Calculated properties

1. AlAgF6 (R-3): PBEsol (remark: doubtful: the average over energy may be far from the value at the Fermi level itself, and can even change the other way) DOS within ~0.2 eV of EF 1.314 states/eV per atom
2. Pd3PtTe6 (R3m): HSE06 DOS within ~0.2 eV of EF 0.258 states/eV per atom
3. TaSe2 (R-3m), +0.8% biaxial strain in the (0001) plane: r2SCAN+D3(BJ) DOS within ~0.2 eV of EF 0.561 states/eV per atom, ⟨vF⟩ 4.842 10⁵ m/s, elastic strain energy 1.411 meV per atom, mean in-plane normal stress in the tension-positive convention 1.242 GPa
4. LiMgPtSb (F-43m): r2SCAN DOS within ~0.2 eV of EF 0.089 states/eV per atom, Hill shear modulus 33.63 GPa, Hill-averaged Young's modulus 90.16 GPa, elastic stiffness constant C11 112.7 GPa, elastic stiffness constant C12 84.81 GPa, elastic stiffness constant C44 59.83 GPa
5. Pd2MnGa (Fm-3m): PBEsol DOS within ~0.2 eV of EF 0.482 states/eV per atom, ⟨vF⟩ 6.534 10⁵ m/s, spin polarization ratio near the Fermi energy -20.27 %, max. atomic spin moment ms 3.747 Bohr magnetons
6. Hf4B2GeZn (P-6m2), on the lattice of Hf4C2GeZn: PBEsol+SOC DOS within ~0.2 eV of EF 0.569 states/eV per atom
7. Mg4In3Ga (P4/mmm): HSE06 DOS within ~0.2 eV of EF 0.330 states/eV per atom
8. SnCN2 (R-3m), lattice parameters set to ZnCN2 values: optB86b-vdW DOS within ~0.2 eV of EF 0.153 states/eV per atom, ⟨vF⟩ 6.583 10⁵ m/s
9. HfRhPdZn (I-4m2): rSCAN DOS within ~0.2 eV of EF 0.301 states/eV per atom, ⟨vF⟩ 6.722 10⁵ m/s
10. Sb3Te4 (R-3m), lattice parameters set to Sb3Se4 values: HSE06+D3(BJ) DOS within ~0.2 eV of EF 0.387 states/eV per atom
11. Ru2NiGe2 (I4mm): v2-sregTM (remark: doubtful: the average over energy may be far from the value at the Fermi level itself, and can even change the other way) DOS within ~0.2 eV of EF 0.876 states/eV per atom
12. WRu2Ni (P4/mmm): LDA DOS within ~0.2 eV of EF 0.590 states/eV per atom, ⟨vF⟩ 4.653 10⁵ m/s
13. Ni5PbAs (P4/mmm), lattice parameters set to Ni5GeAs values: r2SCAN DOS within ~0.2 eV of EF 0.553 states/eV per atom
14. CoPdSi (P4/nmm), on the lattice of PdPtSi: MS-B86bl DOS within ~0.2 eV of EF 0.573 states/eV per atom
15. Cu4Sn (R-3m): LDA DOS within ~0.2 eV of EF 0.281 states/eV per atom
16. CaYB2S6 (R-3), at 1 GPa: TM DOS within ~0.2 eV of EF 0.711 states/eV per atom